Simulation summary

PtMnTe2(10-10) surface (P-3m1, trigonal), 7.4 Å thick film by MACE-MPA-0 (machine-learned potential) => surface energy 0.2 J/m2
CsCl-type FeCo(110) surface, 4.0 Å thick film by MEAM (force field) => surface energy 2.4 J/m2
Ga2PAs(11-20) surface (P3m1, trigonal), 5.9 Å thick film by PBEsol+D3(BJ) (remark: doubtful: it includes the strain energy of another functional's geometry) => surface energy 1.0 J/m2
GaIn2As3(100) surface (Imm2, orthorhombic), 6.3 Å thick film by MACE-MPA-0 (machine-learned potential) => surface energy 0.5 J/m2
Al6SbP2As3(10-10) surface (P31m, trigonal), 12.0 Å thick film by PW91 (remark: doubtful: it includes the strain energy of another functional's geometry) => surface energy 0.7 J/m2
Li2ClF(110) surface (P4/mmm, tetragonal), 16.5 Å thick film by AM05 => surface energy -0.2 J/m2
TiO2(10-11) surface (P6222, hexagonal), 3.9 Å thick film by SevenNet-0 (machine-learned potential) => surface energy 0.5 J/m2; vs observed: TiO2 (rutile, P42/mnm): mean surface energy = 2.2 J/m² (calorimetry)
α-cristobalite SiO2 (P41212), (001) surface, 8.8 Å film by DFT (PBEsol) => surface energy 2.0 J/m2; vs observed: SiO2 (phase not stated): mean surface energy = 0.287 J/m² (surface free energy in vacuo)
C49 TiSi2(001) surface (Cmcm, orthorhombic), 5.3 Å thick film by DFT (PBEsol) => surface energy 1.9 J/m2
In3PAs2(100) surface (C2, monoclinic), 18.9 Å thick film by DFT (PBEsol) (remark: doubtful: it includes the strain energy of another functional's geometry) => surface energy 0.6 J/m2
MoTiN2(11-20) surface (P-6m2, hexagonal), 5.7 Å thick film by DFT (PBEsol) => surface energy 3.0 J/m2
Pt3SrBa2Sb3(10-10) surface (R32, rhombohedral), 4.5 Å thick film by optB88-vdW (remark: doubtful: it includes the strain energy of another functional's geometry) => surface energy 0.7 J/m2